Simulation summary

YbGa6 in P4/nbm, No. 125 | DFT (r2SCAN) | average Bader volume of Yb 17.2 Å³ | average Bader volume of Ga 19.6 Å³
cation-ordered orthorhombic zinc titanium nitride | DFT (r2SCAN) | average Bader volume of Zn 10.7 Å³ | average Bader volume of Ti 8.4 Å³ | average Bader volume of N 14.4 Å³
Ti5FeZn4 in P4/mmm, No. 123 | DFT (r2SCAN) | average Bader volume of Ti 11.6 Å³ | average Bader volume of Fe 17.1 Å³ | average Bader volume of Zn 18.8 Å³
TiPd2In2 in Pmmn, No. 59 | DFT (r2SCAN) | average Bader volume of Ti 11.5 Å³ | average Bader volume of Pd 21.3 Å³ | average Bader volume of In 20.6 Å³
barium iridate in P63mc, No. 186 | DFT (r2SCAN) | average Bader volume of Ba 23.5 Å³ | average Bader volume of Ir 11.9 Å³ | average Bader volume of O 12.8 Å³
Sc3AgO in I4/mcm, No. 140 | DFT (r2SCAN) | average Bader volume of Sc 12.2 Å³ | average Bader volume of Ag 35.6 Å³ | average Bader volume of O 12.3 Å³
Ba2CaSi4B2O14 in I-42m | DFT (r2SCAN) | average Bader volume of Ba 25.2 Å³ | average Bader volume of Ca 11.9 Å³ | average Bader volume of Si 2.8 Å³ | average Bader volume of B 1.2 Å³ | average Bader volume of O 16.0 Å³
Te3SeO8 in P-1, No. 2 | r2SCAN+rVV10 | average Bader volume of Te 15.8 Å³ | average Bader volume of Se 16.6 Å³ | average Bader volume of O 13.9 Å³
Ba2AgZn4Ga3 in P-4m2, No. 115 | DFT (r2SCAN) | average Bader volume of Ba 26.3 Å³ | average Bader volume of Ag 23.1 Å³ | average Bader volume of Zn 19.4 Å³ | average Bader volume of Ga 22.9 Å³
La4P3O4 in Amm2 | DFT (r2SCAN) | average Bader volume of La 20.5 Å³ | average Bader volume of P 29.7 Å³ | average Bader volume of O 13.9 Å³
Sr8Pd5Pt in I-4, No. 82 | DFT (r2SCAN) | average Bader volume of Sr 21.0 Å³ | average Bader volume of Pd 39.8 Å³ | average Bader volume of Pt 41.2 Å³
CaHfWO6 in P-31c, No. 163 | DFT (r2SCAN) | average Bader volume of Ca 12.4 Å³ | average Bader volume of Hf 10.0 Å³ | average Bader volume of W 8.6 Å³ | average Bader volume of O 14.9 Å³
Ba8Zr3Sb4O24 in I4/mmm, No. 139 | DFT (r2SCAN) | average Bader volume of Ba 22.1 Å³ | average Bader volume of Zr 10.0 Å³ | average Bader volume of Sb 8.9 Å³ | average Bader volume of O 13.7 Å³
Zr4NiAu in P4/mcc, No. 124 | DFT (r2SCAN) | average Bader volume of Zr 18.9 Å³ | average Bader volume of Ni 19.2 Å³ | average Bader volume of Au 24.1 Å³
PuHBr4 in P-1, No. 2 | r2SCAN+rVV10 | average Bader volume of Pu 21.5 Å³ | average Bader volume of H 3.9 Å³ | average Bader volume of Br 39.0 Å³
Cu5Sn in F-43m, No. 216 | DFT (r2SCAN) | average Bader volume of Cu 12.4 Å³ | average Bader volume of Sn 18.3 Å³